## gas-phase dissociative electron attachment e⁻ + InEt2Cl → InEtCl + C2H5⁻
PBE0-D3(BJ)//ωB97X-D3(BJ) results
remark: not checked against measurements
thermochemical threshold energy at 0 K: 2.63 eV

## gas-phase dissociative electron attachment e⁻ + Hf(NMe2)2 → Hf(NMe2) + NMe2⁻
ωB97M-V//ωB97X-D3(BJ) results
remark: not checked against measurements
thermochemical threshold energy at 0 K: 3.42 eV